| Formula | Space group | System | Functional | Remark | Result |
|---|---|---|---|---|---|
| tetragonal PbGe$_{4}$S$_{3}$Te$_{2}$ | I4mm | - | r²SCAN | - | energy of formation -0.16 eV per atom |
| monoclinic Nb$_{2}$Mo$_{3}$Se$_{10}$ | Cm | at p = 1 GPa | GFN1-xTB (tight binding) | doubtful: the average over energy may be far from the value at the Fermi level itself, and can even change the other way | density of states within about 0.4 eV of the Fermi level 0.634 states/eV per atom |
| tetragonal Pt$_{7}$Ni | I4/mmm | - | EAM (force field) | not the ground state | volume 14.5 Å³ per atom |
| monoclinic Hg$_{2}$SnSiP$_{4}$ | C2 | - | CAM-B3LYP | - | calculated band gap 3.72 eV |